Computed values

According to DFT (r2SCAN), Si replacing Al in Sr2Al3Sn (space group R-3m) (substituted fraction x = 1/12) has an a-axis length of 5.780 Å, a c of 15.24 Å, a mean dopant-site bond length (CN = 6) of 2.970 Å and a per-atom volume change ΔV/V0 of -0.679 %.
At the DFT (r2SCAN) level, Ti substituting for Zr in MgZrPtAg (space group F-43m) (1 in 8) shows a density of states within about 0.4 eV of the Fermi energy of 0.608 states/eV per atom.
According to DFT (r2SCAN), Y substituting for Ti in ilmenite-type ZnTiO3 (space group R-3) (1 in 8) has an energy of substitution of 2.33 eV.
According to DFT (PBEsol), NiCuAl2 (110) (space group P4/mmm) (6.1 Å thick layer) has a density of states within about 0.2 eV of the Fermi energy of 0.437 states/eV per atom.